Computed values

According to r2SCAN+rVV10//rev-vdW-DF2, O3* dissociation to O2* + O* at the (10-11) surface of ruthenium (remark: the same calculation in rev-vdW-DF2 missed its lab check; it probably has a faster way to split; no saddle, as the path falls straight to the products; a reactant or product has no intact minimum) has an E_max of the proposed path vs. gas-phase reactant of -4.67 eV.